bare Mo(110), surface Mo atom (bonded to 10 Mo, and to C and O of the adsorbate; 0.1 Å above the adsorbate-free surface's top heavy atom) beside reacted CO2 (split into O (on Mo) and CO (on Mo)), coverage 0.89 per nm² | r2SCAN+rVV10 (remark: other products may be lower) | shortest bond length Mo-Mo: 2.62 Å | longest bond length Mo-Mo: 3.18 Å | bond length Mo-C (to the adsorbate): 2.22 Å | bond length Mo-O (to the adsorbate): 2.26 Å